Computed values

Zn4Sb2Te3 (P-4m2, No. 115); HSE06; calculated band gap: 1.52 eV
TcTe7S4O27Cl (P1); r2SCAN+rVV10; bulk modulus: 27 GPa
(011) YAl3C3 surface (Pnma, No. 62); r2SCAN+rVV10; ionization energy: 4.01 eV
(10-10) Mg2RhTe3 surface (P63/mmc, No. 194); r²SCAN; work function: 4.73 eV
Sr3Bi2O6 (R-3, No. 148); r²SCAN; shear modulus: 34 GPa; Young's modulus: 87 GPa
ErGa6 (P4/nbm); r²SCAN (remark: 4f moments left out); net magnetic moment: 0.00 μB/atom
Co3IrPd4 (R-3m, No. 166); r²SCAN; volume: 13.5 Å³/atom
KCuIn2Se4 (I-42m, No. 121); r2SCAN+rVV10; volume: 29.0 Å³/atom
Au2GaGe3As (Pmma); r²SCAN; volume: 21.6 Å³/atom
LiTiSiO4 (Cmcm, No. 63); HSE06; formation energy: -2.87 eV/atom
HfSnS3 (Pnma); r2SCAN+rVV10; bulk modulus: 82 GPa
Ba4Te3 (R-3m, No. 166); r²SCAN; shear modulus: 11 GPa; Young's modulus: 28 GPa
(100) Al3SbP2 surface (P-4m2, No. 115); r2SCAN+rVV10; surface energy: 0.93 J/m2
La12BiMg3Al5Se27 (P1); r²SCAN; volume: 26.6 Å³/atom
Ti14Ge3N12 (P-6m2, No. 187); r2SCAN, with faces that a learned potential relaxed and DFT didn't; formation energy of a 5 nm particle, from slabs that a learned potential relaxed and DFT didn't: -1.500 eV per atom
10H-silicon carbide (P3m1, No. 156); HSE06; calculated least direct gap: 4.12 eV; vs lab value: SiC (3C, F-43m): smallest direct gap = 6.0 eV (298 K)
Ti4Al2ON (P-3m1); r²SCAN; density: 4.41 g/cm³; energy above competing phases: 38 meV/atom; cohesive energy: 5.63 eV/atom; states at Fermi level: 0.61 per eV per atom
Pb7Ti3O7I12 (P-3, No. 147); r²SCAN; shear modulus: 8 GPa; Young's modulus: 20 GPa
Au2SnWO6 (C2, No. 5); r²SCAN; volume: 16.0 Å³/atom
ZnB12H12 (C2/c, No. 15); r²SCAN; volume: 10.5 Å³/atom
CsRbSnGeI4Br2 (P21, No. 4); r2SCAN+rVV10; bulk modulus: 13 GPa
Ba32Y15CuO48F16 (Cm); HSE06; calculated band gap: 1.98 eV
YB2C2 (P4/mbm, No. 127); r²SCAN; density: 4.39 g/cm³; energy above competing phases: -48 meV/atom; cohesive energy: 6.88 eV/atom; states at Fermi level: 0.18 per eV per atom
Co2Ta4Se13 (C2/m, No. 12); r2SCAN+rVV10; density: 7.46 g/cm³; energy above competing phases: 50 meV/atom; cohesive energy: 4.81 eV/atom; states at Fermi level: 0.08 per eV per atom